Computed values

At the ωB97X-D3(BJ) level, gaseous WH2F4⁺ (doublet, rearranged, cation of: tetrafluorodihydridotungsten) shows an E_ZPE of 0.666 eV, a lowest harmonic vibrational wavenumber of 104 cm^-1 and a highest vibrational frequency in the harmonic approximation of 4127 cm^-1.
At the r2SCAN+rVV10 level, one Ag atom adsorbed on two epitaxial Ag monolayers constrained to the in-plane lattice of their W(110) substrate (remark: the added element's arrangement is assumed) shows a minimum adatom–Ag distance in the ground-state adsorption geometry of 2.73 angstrom, a Δz from the clean surface's topmost atom, at the most stable binding site of 2.01 angstrom, a Bader charge at the most stable site of -0.02 e and an adatom spin moment magnitude (Hirshfeld) at the preferred adsorption site of 0.00 μB.